## CuCo₂Ge₂ (P2/c, monoclinic)
LDA results
density of states within about 0.4 eV of the Fermi level: 0.644 states/eV per atom
largest spin moment on one atom: 0.004 μB

## MgAu₈Ga₂ (P1̄, triclinic), neutral Ga_Au center (site 4 of 4), 33-atom cell
PBEsol results
density of states within about 0.4 eV of the Fermi level: 0.267 states/eV per atom

## TaTiVSnS₈ (P2/m, monoclinic)
LDA results
density of states within about 0.4 eV of the Fermi level: 0.428 states/eV per atom
spin polarisation near the Fermi level: 19.81 %
largest spin moment on one atom: 0.910 μB

## Pt₆Al₃In₅Si (R3, rhombohedral)
PBEsol results
density of states within about 0.4 eV of the Fermi level: 0.229 states/eV per atom
shear modulus (Hill average): 44.16 GPa
Young's modulus (Hill average): 119.7 GPa
highest zone-centre vibration of the computed cell: 332.8 cm⁻¹
energy of mixing from Pt6In8Si and Pt6Al8Si in the R-3 structure: 60.10 meV/atom
Poisson's ratio (Hill average): 0.356